{"compound": "CdGa₄Sb₄S", "space_group": "I4̄", "method": "r²SCAN", "calculated band-gap energy [eV]": 0.34}
{"compound": "InRuO₄", "space_group": "P2/c", "method": "r²SCAN", "bulk modulus [GPa]": 188}